First-principles data

YCu4Ga8 (C2/m), neutral Ga-on-Cu antisite, 26-atom cell | HSE06 | DOS near EF (about ±0.4 eV) 0.243 states/eV per atom
Ti-Pt compound Ti2Pt (#139), (1 0 0) surface plane, 11.0 Å slab | r2SCAN | mean nearest-neighbour (NN) spacing 2.657 Å | distance between the top and bottom atomic planes of the slab 9.295 Å | minimum interatomic distance 2.604 Å
lead tin telluride PbSnTe2 (#166), (11-20) surface plane, 4.5 Å slab | PBEsol | calculated direct band gap 0.908 eV
Pt-Au compound Pt2Au (#139), (1 1 0) surface plane, 5.9 Å slab | optB88-vdW (remark: doubtful: it includes the strain energy of another functional's geometry) | surface energy per unit area 1.78 J/m2
barium manganese rhodium phosphide BaMnRhP2 (#119) | r2SCAN | cell parameter a 3.940 Å | cell length c 12.35 Å
Ag-In compound Ag5In (#160), Sn_In, 1-in-4 replacement | HSE06 (remark: doubtful) | DOS near EF (about ±0.4 eV) 0.227 states/eV per atom
plutonium selenide (PuSe) (#225) | MACE-MPA-0 (machine-learned potential) | longitudinal wave velocity of the polycrystalline aggregate 3.307 km s⁻¹ | polycrystalline transverse sound velocity 1.921 km s⁻¹ | θD from elastic constants 216.0 K
rubidium magnesium cadmium fluoride Rb2MgCdF6 (#123) | HSE06 | calculated largest gap near EF 6.681 eV | calculated energy gap between occupied and unoccupied states 6.681 eV
Pd-Au-Ag-Cu compound PdAuAgCu (#99), (1 1 0) surface plane, 8.1 Å slab | PET-MAD-S 1.6 (machine-learned potential) | surface energy per unit area 1.32 J/m2
SrMoO4 (Cmcm), (100) surface, 11.4 Å film | TASK | VBM depth below vacuum 7.68 eV
hafnium nickel silicide HfNiSi2 (#129) | PET-OMat-S (machine-learned potential) | formation energy -0.63 eV/atom
KCuS (Pnma), (001) surface, 15.5 Å film | HSE06 | EA 2.08 eV